Calculated properties

Formula & Space group & System & Method & Result \\
\hline
Sn4S5Te2Se & - & sheet, ε_biax = +1% in plane & MACE-MPA-0 (machine-learned potential) & E(ε) − E(0) 1.906 meV/atom; avg. in-plane σ2D (tension > 0) 0.705 N/m \\
tetradymite-type Sb2SeTe2 & R-3m & +0.8% biaxial strain in the (0001) plane & vdW-DF-C09 & E(ε) − E(0) 0.908 meV/atom; half-trace of the in-plane stress tensor (compression negative) 0.594 GPa \\
BaSrZr2O6 & Amm2 & -3% (010) biaxial strain & PET-OMat-S (machine-learned potential) & E(ε) − E(0) 25.89 meV/atom; half-trace of the in-plane stress tensor (compression negative) -9.843 GPa \\
ordered Zr0.5Hf0.5O2 & P-4m2 & +2% (001) biaxial strain & DFT-PBEsol & E(ε) − E(0) 15.07 meV/atom; half-trace of the in-plane stress tensor (compression negative) 11.09 GPa \\
Fe2Co2PdNi3 & Pmm2 & +3% (001) biaxial strain & MACE-MPA-0 (machine-learned potential) & E(ε) − E(0) 13.37 meV/atom; half-trace of the in-plane stress tensor (compression negative) 5.292 GPa \\
YSc2N3 & P-3m1 & +0.5% (0001) biaxial strain & SevenNet-l3i5 (machine-learned potential) & E(ε) − E(0) 0.738 meV/atom; half-trace of the in-plane stress tensor (compression negative) 1.879 GPa \\
InGa2AlSb4 & R3m & +3% (0001) biaxial strain & PET-MAD-S 1.6 (machine-learned potential) & E(ε) − E(0) 17.23 meV/atom; half-trace of the in-plane stress tensor (compression negative) 2.886 GPa \\
Cs4NaLiSb2Cl12 & I4/mmm & uniaxial [001] strain of -2% & DFT-PBEsol & E(ε) − E(0) 2.125 meV/atom; uniaxial normal stress (compression negative) -1.164 GPa \\
Ba2SI2 & Ibam & +3% uniaxial strain along [010], other dimensions held & DFT-PBE & E(ε) − E(0) 4.490 meV/atom; uniaxial normal stress (compression negative) 1.012 GPa \\
SiO2 & P6422 & +4.5% (0001) biaxial strain & PET-OMat-S (machine-learned potential) & E(ε) − E(0) 25.10 meV/atom; half-trace of the in-plane stress tensor (compression negative) 6.312 GPa \\
Mg2ZnO3 & P3m1 & +1.6% (0001) biaxial strain & rigid-ion Morse (force field) & E(ε) − E(0) 2.110 meV/atom; half-trace of the in-plane stress tensor (compression negative) 1.481 GPa \\
ordered CdSe0.5Te0.5 & R3m & +1.5% (0001) biaxial strain & bond-order (force field) & E(ε) − E(0) 3.624 meV/atom; half-trace of the in-plane stress tensor (compression negative) 1.213 GPa \\